DFT results

## tetragonal SrYIn₆ in P4/mmm, #123
r²SCAN results
minimum In–In interatomic distance: 3.28 Å
shortest Y–In distance: 3.28 Å
shortest Sr–In distance: 3.33 Å

## orthorhombic Sr₂Pd₅Cu₅ in Pmmm, #47
r²SCAN results
elastic stiffness C44: 43.7 GPa
elastic stiffness C55: 51.9 GPa
elastic stiffness C66: 50.3 GPa

## orthorhombic Y₄ZnTe₃ in Cmmm, #65
r²SCAN+rVV10 results
plasma energy: 2.45 eV
Fermi velocity vF (rms): 4.48 ×10⁵ m/s
electrical resistivity times electron MFP: 39.3 ×10⁻¹⁶ Ω m²
lowest plasma frequency ωp: 2.19 eV
maximum plasma frequency: 2.70 eV
resistivity × MFP along the best axis: 34.5 ×10⁻¹⁶ Ω m²

## EuCu2Ge2 in I4/mmm
r²SCAN results
Cu quadrupolar coupling constant CQ (absolute value): 2.73 MHz
highest nuclear quadrupole resonance frequency of copper: 1.36 MHz
EFG Vzz (Ge): 7.19 ×10²¹ V/m²
electric field gradient asymmetry η at the germanium nucleus: 0.00
Ge quadrupolar coupling constant CQ (absolute value): 34.1 MHz
highest nuclear quadrupole resonance frequency of germanium: 5.68 MHz